[r²SCAN+rVV10] tetragonal NiInTe2 (space group I-42d, no. 122): average volume per atom = 28.6 Å³/atom
[r²SCAN+rVV10] orthorhombic Al2Te2Se (space group Imm2, no. 44): Se 4p-band center vs. VBM (occupied states) = -2.02 eV
[r2SCAN] tetragonal LaPdPtSi2 (space group P4/nmm, no. 129): computed SOC-corrected band gap = 0.00 eV
[r²SCAN + SOC] Li3InRh2O6 (space group C2/m): spin-orbit-induced spin splitting in the valence band = 0.00 meV, spin-splitting coefficient αVB = 0.00 eV Å, conduction-band spin splitting = 0.00 meV, coefficient α of the linear-in-k spin splitting in the conduction band = 0.00 eV Å